formula, space group, case, theory, calculated minimum vertical band gap [eV], experimental value
SnLa2PbO6, R3, -, DFT-LDA, 2.771, -
SrO, P63/mmc, lattice fixed to that of BaO, HSE, 3.400, "unstrained SrO (phase not stated): smallest direct gap 5.79 eV (2 K, at X)"
ZnBe3S3Se, P3m1, -, HSE, 4.506, -
AuRb2Br, Cmcm, lattice fixed to that of Rb2AuCl, HSE, 0.795, -